K_i in amorphous Ni50Ta50, largest-void insertion with ionic relaxation, mean of the per-site values
functional: DFT (r2SCAN)
remark: a learned potential made the glass
Bader charge of K at the transition state of the easiest hop: 0.45 e
Bader volume of K at the transition state of the easiest hop: 13.1 Å^3
magnetic moment of K at the saddle point of the lowest-barrier hop: 0 μB
minimum K–neighbour separation at the saddle point of the most facile hop: 2.45 Å

rutile stannic oxide, S substitutional on O, μ_tot(q = +5) = 1 μB, μ_tot(q = +4) = 0 μB
functional: DD-r2SCAN
remark: one charge is never the lowest (negative U); the same atoms are lower as another defect; it has rearranged away from the named sites; an unsure charge correction; such values missed their lab check
PL FWHM (0 K, electron capture, initial charge +5): 0.44 eV

ligand-exchange pathway from Ti(CH3)Cl3 + Zn(C2H5)2 to Ti(C2H5)Cl3 + Zn(C2H5)(CH3) in the gas phase
functional: ωB97M-V//ωB97X-D3(BJ)
Eckart transmission coefficient for the highest-energy transition state at 100 °C: 1
Eckart transmission coefficient for the highest-energy transition state at 200 °C: 1
Eckart transmission coefficient for the highest-energy transition state at 300 °C: 1
Eckart transmission coefficient for the highest-energy transition state at 400 °C: 1

a-In–Ga–Zn–O with cation ratio In:Ga:Zn = 2:3:1, O atom (bonded to 2 In and 1 Ga at 1.95 to 2.04 Å), quenched sample no. 4, free of defects
functional: DFT (r2SCAN)
remark: such values missed their lab check; a learned potential made the glass
¹⁷O NMR quadrupolar coupling parameter C_Q: 2.66 MHz
EFG asymmetry parameter η: 0.34